Simulation summary

formula	space group	method	volume [Å³/atom]
AuInTe2	I-42d	MACE-MPA-0 (machine-learned potential)	34.3